Within DFT-LDA, CaFeIrP$_2$ (I$\bar{4}$m2, tetragonal) is found to have a mean density of states in a window of roughly ±0.2 eV centred on E$_F$ of 0.401 states/eV per atom.
Within hybrid DFT (HSE06), the O$_{B}$ defect (site 1 of 4) in FeNi$_5$B$_6$ (Amm2, orthorhombic) (substituted fraction x = 1/18) is found to have a mean density of states in a window of roughly ±0.4 eV centred on E$_F$ of 0.220 states/eV per atom, a spin polarisation of the electronic states near the Fermi level of -1.05 %, a net spin magnetic moment per cell of 5.779 μB and a largest local magnetic moment (spin contribution) of 2.450 μB.
Within HSE06+D3(BJ), ScCl (R-3m) is found to have a theoretical bandgap of 0.00 eV.
Within DFT (PBEsol), the Mg$_5$HfAu$_6$(100) surface (C2/m, monoclinic) (7.0-Å-thick slab) is found to have a mean density of states in a window of roughly ±0.2 eV centred on E$_F$ of 0.438 states/eV per atom.
Within CAM-B3LYP, orthorhombic perovskite calcium titanium trioxide is found to have a theoretical largest eigenvalue gap in the neighborhood of the Fermi level of 6.950 eV and a theoretical occupied-unoccupied gap of 6.950 eV. Experiment gives it a band gap of 3.6 eV (orthorhombic).
A neutral Sn-on-Bi antisite in Sn2BiSbSe5 (Cm) (36-atom cell, from the pure elements) was studied in DFT (PBEsol), where its formation energy equals -0.16 eV.
the Zr$_6$N$_2$O(001) surface (Pnnm, orthorhombic) (9.7-Å-thick slab) was studied in hybrid DFT (HSE06), where its theoretical bandgap equals 0.00 eV.
MgMnSi (P4/nmm, tetragonal) was studied in MGGAC, where its mean density of states in a window of roughly ±0.4 eV centred on E$_F$ equals 0.482 states/eV per atom, its spin polarisation of the electronic states near the Fermi level equals -18.77 % and its largest local magnetic moment (spin contribution) equals 2.584 μB.
Within rev-vdW-DF2, an atomically thin sheet of thallous fluoride (Pbcm, orthorhombic) (2L) is found to have an ionization energy of 5.86 eV.
The La$_{Nb}$ defect in AlB2-type niobium diboride (P6/mmm, hexagonal) (substituted fraction x = 1/8) was studied in PET-OMAD-S (machine-learned potential), where its substitution energy equals 3.56 eV.
Within hybrid DFT (HSE06), the RbGdO$_2$(11$\bar{2}$0) surface (R$\bar{3}$m, rhombohedral) (7.0-Å-thick slab) is found to have a theoretical bandgap of 3.02 eV.
Within HSE03, the Ni$_{V}$ defect in AlB2-type vanadium diboride (substituted fraction x = 1/8) is found to have a mean density of states in a window of roughly ±0.4 eV centred on E$_F$ of 0.297 states/eV per atom.